DFT results

With GFN1-xTB (tight binding), we obtain for Ga2Al2As3Sb (C2) (-3% biaxial strain in the (001) plane, other dimensions held) a lowest optical phonon at the zone centre (negative if imaginary) of 26.20 cm⁻¹. With r2SCAN, we obtain for rhombohedral Zn4CdS3Te2 (R3m, no. 160) (at a pressure of 2 GPa) a lowest optical phonon at the zone centre (negative if imaginary) of 26.54 cm⁻¹. Calculations on tetragonal K2PBr5 (I4mm, no. 107) with r2SCAN+D3(BJ) yield a lowest optical phonon at the zone centre (negative if imaginary) of 19.31 cm⁻¹, a mean electronic relative permittivity of 3.544, a long-wavelength refractive index (mean over directions) of 1.883 and a birefringence (extraordinary less ordinary index) of -0.251. Calculations on Au6CdAg (Cmmm) with PET-MAD-S 1.6 (machine-learned potential) yield a lowest optical phonon at the zone centre (negative if imaginary) of 54.71 cm⁻¹. Calculations on Zr3SSe5 (P3m1) (-1% biaxial strain in the (0001) plane) with HSE06+D3(BJ) yield a lowest optical phonon at the zone centre (negative if imaginary) of 28.80 cm⁻¹. With PBEsol, we obtain for tetragonal MnSi2 (P4/mmm, no. 123) (remark: doubtful: differences from other cells or methods may come from unequal k-meshes, smearings or other settings) a lowest optical phonon at the zone centre (negative if imaginary) of 235.9 cm⁻¹. With r2SCAN, we obtain for tetragonal CuSrSeF (P4/nmm, no. 129) ([110] axis strained by +2%, remaining dimensions unchanged) a lowest optical phonon at the zone centre (negative if imaginary) of 31.79 cm⁻¹. Calculations on tetragonal AlAsO4 (I41md, no. 109) with r2SCAN yield a lowest optical phonon at the zone centre (negative if imaginary) of 179.0 cm⁻¹, a mean lattice thermal conductivity at 300 K of 27.93 W/(m K), a lattice thermal conductivity across the c axis at 300 K of 26.34 W/(m K), a lattice thermal conductivity along the c axis at 300 K of 31.11 W/(m K) and a mean lattice thermal conductivity at 300 K with a single isotope of each element of 27.96 W/(m K). With PBEsol, we obtain for tetragonal TiHfGe2O8 (I-4, no. 82) (at a pressure of 8 GPa) a lowest optical phonon at the zone centre (negative if imaginary) of 140.3 cm⁻¹, a mean electronic relative permittivity of 5.609, a long-wavelength refractive index (mean over directions) of 2.368 and a birefringence (extraordinary less ordinary index) of -0.088. Calculations on orthorhombic Cd3Se2Te (Imm2, no. 44) with SevenNet-0 (machine-learned potential) yield a lowest optical phonon at the zone centre (negative if imaginary) of 36.66 cm⁻¹. Calculations on trigonal Cd8S5Te3 (P3m1, no. 156) with r2SCAN yield a lowest optical phonon at the zone centre (negative if imaginary) of 16.64 cm⁻¹, a mean lattice thermal conductivity at 300 K of 2.964 W/(m K), a lattice thermal conductivity across the c axis at 300 K of 3.410 W/(m K) and a mean lattice thermal conductivity at 300 K with a single isotope of each element of 3.022 W/(m K). With LDA, we obtain for rhombohedral CdCaO2 (R-3m, no. 166) a lowest optical phonon at the zone centre (negative if imaginary) of 137.8 cm⁻¹. With PET-OMAD-S (machine-learned potential), we obtain for tetragonal Mo2V5 (I4/mmm, no. 139) (at a pressure of 5 GPa) a lowest optical phonon at the zone centre (negative if imaginary) of 55.08 cm⁻¹. With PBEsol, we obtain for L21 GaCo2Fe (+1.6% biaxial strain parallel to (001)) a lowest optical phonon at the zone centre (negative if imaginary) of 209.3 cm⁻¹. With MACE-MPA-0 (machine-learned potential), we obtain for Ga3B4P7 (I-4m2) a lowest optical phonon at the zone centre (negative if imaginary) of 71.49 cm⁻¹. With rVV10, we obtain for beta-GaS ([1-100], [11-20] shear strain component = +3.38%) a lowest optical phonon at the zone centre (negative if imaginary) of 22.53 cm⁻¹. Calculations on orthorhombic Cu2Rb3CsO4 (Amm2, no. 38) with r2SCAN yield a lowest optical phonon at the zone centre (negative if imaginary) of 38.19 cm⁻¹. Calculations on tetragonal Ir2ZrCa (P4/mmm, no. 123) with PBEsol yield a lowest optical phonon at the zone centre (negative if imaginary) of 88.25 cm⁻¹, a resistivity from phonons at 300 K (in the basal plane) of 5.081 μΩ cm, a resistivity from phonons at 300 K (along c) of 3.997 μΩ cm, an electron-phonon coupling constant λ of 0.106 and an electrons' mean free path at 300 K of 35.55 nm. With EAM (force field), we obtain for ZrPtCuAl (F-43m) a lowest optical phonon at the zone centre (negative if imaginary) of 121.7 cm⁻¹. With PBEsol, we obtain for orthorhombic Al3RhRu2 (Cmmm, no. 65) (same cell size and shape as Ru2NiAl3) a lowest optical phonon at the zone centre (negative if imaginary) of 137.7 cm⁻¹. With MACE-MPA-0 (machine-learned potential), we obtain for hexagonal Al6Ga2Mn (P-62m, no. 189) a lowest optical phonon at the zone centre (negative if imaginary) of 91.37 cm⁻¹. Calculations on tetragonal In2YBa (P4/mmm, no. 123) with HSE06 yield a lowest optical phonon at the zone centre (negative if imaginary) of 68.95 cm⁻¹. Calculations on orthorhombic InCu3Mg2 (Cmmm, no. 65) with PET-OMat-S (machine-learned potential) yield a lowest optical phonon at the zone centre (negative if imaginary) of 49.35 cm⁻¹. Calculations on CaMgO2 (P4/nmm) with PBEsol yield a lowest optical phonon at the zone centre (negative if imaginary) of -120.6 cm⁻¹, a mean electronic relative permittivity of 3.674, a long-wavelength refractive index (mean over directions) of 1.917 and a birefringence (extraordinary less ordinary index) of 0.087. Calculations on tetragonal Pt2FeCr (I-4m2, no. 119) with PET-OMat-S (machine-learned potential) yield a lowest optical phonon at the zone centre (negative if imaginary) of 144.7 cm⁻¹. Calculations on Cs2NaZnF6 (Fm-3m) (at 4 GPa) with PBEsol yield a lowest optical phonon at the zone centre (negative if imaginary) of 84.37 cm⁻¹. With PBEsol, we obtain for tetragonal AlGaPbSe4 (P4/nbm, no. 125) a lowest optical phonon at the zone centre (negative if imaginary) of 23.16 cm⁻¹, a mean electronic relative permittivity of 9.670 and a long-wavelength refractive index (mean over directions) of 3.110. Calculations on orthorhombic Rh5Ti (Cmmm, no. 65) with HISS yield a lowest optical phonon at the zone centre (negative if imaginary) of 136.0 cm⁻¹. Calculations on gamma-CuTi-type AgTi ([110] axis strained uniaxially by +1.6%) with MACE-MPA-0 (machine-learned potential) yield a lowest optical phonon at the zone centre (negative if imaginary) of 82.29 cm⁻¹. With LDA, we obtain for trigonal Sc2CH2 (P-3m1, no. 164) a lowest optical phonon at the zone centre (negative if imaginary) of 226.7 cm⁻¹. With r2SCAN+rVV10, we obtain for trigonal PtWZrS6 (P3m1, no. 156) a lowest optical phonon at the zone centre (negative if imaginary) of 25.75 cm⁻¹. With PBEsol, we obtain for monoclinic Zn3MgSe4 (Pm, no. 6) a lowest optical phonon at the zone centre (negative if imaginary) of 49.08 cm⁻¹, a mean electronic relative permittivity of 6.583 and a long-wavelength refractive index (mean over directions) of 2.566.